Computed values

Calculations on intermetallic Pr3Lu2Au4 [P6_3/mcm, no. 193] with DFT (r2SCAN) (remark: 4f moments left out) yield a net moment of 0.00 μB/atom.

With DFT (PBE), we obtain for lanthanum yttrium nitride (LaYN2) [R-3m, no. 166] a net moment of 0.00 μB/atom.

Calculations on sodium palladium telluride (Na2PdTe2) [C2/m, no. 12] with DFT (r2SCAN) yield a net moment of 0.00 μB/atom.

With DFT (PBE), we obtain for titanium selenide (Ti5Se4) [I4/m, no. 87] a net moment of 0.00 μB/atom.

Calculations on B2 NaCl [Pm-3m, no. 221] with DFT (PBE) yield a net moment of 0.00 μB/atom.

Calculations on potassium copper palladium selenide (KCuPdSe5) [P2_1/m, no. 11] with DFT (r2SCAN) yield a net moment of 0.00 μB/atom.

Calculations on sodium actinium oxide (NaAcO2) [C2/c, no. 15] with DFT (r2SCAN) yield a net moment of 0.00 μB/atom.

Calculations on aluminum tantalum oxide (Al2Ta6O11) [P-3m1, no. 164] with DFT (r2SCAN) yield a net moment of 0.00 μB/atom.

With DFT (r2SCAN), we obtain for PtAuIn3Al [P4/nmm] a net moment of 0.00 μB/atom.

With r2SCAN+U, we obtain for RuVO4 [I41md] a net moment of 0.18 μB/atom.

Calculations on sodium iridium sulfide (NaIrS2) [R-3m, no. 166] with r2SCANh yield a net moment of 0.00 μB/atom.

With DFT (r2SCAN), we obtain for BaIrF6 [R-3] (remark: the magnetic order is undecided) a net moment of 0.12 μB/atom.

With DFT (r2SCAN), we obtain for potassium molybdenum sulfide (KMoS2) [P2/c, no. 13] a net moment of 0.00 μB/atom.

With r2SCAN+U, we obtain for silver nickel titanium oxide (Ag2Ni2TiO5) [Pm, no. 6] a net moment of 0.00 μB/atom.

Calculations on zirconium platinum arsenide (Zr2PtAs2) [P6_3/mmc, no. 194] with DFT (r2SCAN) yield a net moment of 0.00 μB/atom.

With DFT (PBE), we obtain for NaCoS2 [I-42d] a net moment of 0.00 μB/atom.

With DFT (r2SCAN), we obtain for B2 YZn [Pm-3m] a net moment of 0.00 μB/atom.

Calculations on thorium zirconium hydride (ThZr2H7) [I4_1md, no. 109] with DFT (r2SCAN) yield a net moment of 0.00 μB/atom.

Calculations on ZrFe4P2H [P-4n2] with DFT (r2SCAN) yield a net moment of 1.08 μB/atom.

Calculations on uranium iron phosphide (U2FeP2) [P6_3/mmc, no. 194] with DFT (PBE) yield a net moment of 0.00 μB/atom.

Calculations on intermetallic CaCd2 [P6/mmm, no. 191] with DFT (r2SCAN) yield a net moment of 0.00 μB/atom.

With DFT (r2SCAN), we obtain for rubidium sodium lithium oxide (Rb2Na9LiO6) [Pm, no. 6] a net moment of 0.00 μB/atom.

With DFT (r2SCAN), we obtain for AgUO6P [P4/nmm, no. 129] a net moment of 0.00 μB/atom.

With DFT (r2SCAN), we obtain for tantalum iridium phosphide (Ta3Ir13P2) [P4/mmm, no. 123] a net moment of 0.00 μB/atom.